Simulation summary

Formula & System & Functional & Remark & Migration barrier into a neighboring Ti vacancy [eV] & Q − Q_self for the vacancy hop, with Ti as the self-diffusing atom (barrier difference less binding) [eV] \\
\hline
Cu-for-Ti substitution in amorphous TiN & avg. over sites & RPBE on r²SCAN geometries & not checked against measurements; a learned potential made the glass; only 2 sites gave a value; sites were chosen for an easy hop of the host's atom & 0.16 & -0.77 \\